The reaction Mo(CO)6 → Mo(CO)5* + CO* at a full inhibitor layer of benzaldehyde (bound by benzaldehyde → C7H5O* + ½ H2; 2.0 per nm²) on clean W(110) (A = 1.48 nm² per cell) was studied in optB88-vdW//r²SCAN+rVV10 (remark: not checked against measurements), where its ΔE, separated reactants → adsorbed products equals -1.44 eV.

The reaction OH* + MeSO3H → O3SMe* + H2O (MeSO3H = methanesulfonic acid) on SiOCH model surface of methylated a-SiO2 (2.8 Si-CH3/nm², 1.4 OH/nm²) (A = 1.45 nm² per cell) was studied in ωB97M-V//r²SCAN+rVV10 with a CCSD(T) cluster correction (remark: not checked against measurements; one patch of a glass that a learned potential made; the slab may have a lower form), where its ΔE, separated reactants → adsorbed products equals -0.71 eV, its reaction energy from the separated reactants to the separated products equals -0.33 eV and its by-product desorption energy equals 0.37 eV.

cyclo[CH(O)CHCHCHCHCH]_ads → cyclo[CCHCH(O)CHCHCH]_ads + H_ads at the iridium (111) surface was studied in RPBE//rev-vdW-DF2 (remark: not checked against measurements), where its reaction energy E_rxn, non-interacting separate adsorbates equals 0.60 eV.

Within RPBE//rev-vdW-DF2, the reaction [CH3][N]1[Si]2[N]([CH3])[C]12[CH3]* → cyclo[C(CH3)N(CH3)SiN(CH3)]* on Ru(10-11) (remark: not checked against measurements; a bond is so stretched that an adsorbate may be little more than its pieces) is found to have a reaction energy E_rxn, non-interacting separate adsorbates of 0.00 eV.